DFT results

Compound	Symmetry	System	Method	Cell volume per atom [Å³ per atom]
LaYO3	R-3	at 3 GPa	AM05	15.5